Within MACE-MPA-0 (machine-learned potential), a (100) slab of NdRh₂Si₂ (I4/mmm) (film thickness 6.1 Å) is found to have a surface energy per unit area of 1.51 J/m2.

A phosphorus dopant on a carbon site (next to 3 Si and 1 Ta) in rhombohedral TaSiC$_2$ (R3m, No. 160) (1 in every 14 substituted) was studied in GGA-PBE, where its electronic density of states near the Fermi level (within about 0.4 eV) equals 0.323 states/eV per atom.

Within HSE, the (0 0 1) face of rock-salt potassium hydride (d$_{slab}$ = 11.2 Å) (remark: doubtful: the cell, or its vacuum, may be too small for this result) is found to have a conduction band minimum below the vacuum level of 0.78 eV.

The (110) surface of SrCaPCl (P4/mmm) (15.2 Å film) was studied in revPBE+D3(BJ), where its conduction band minimum below the vacuum level equals 2.25 eV.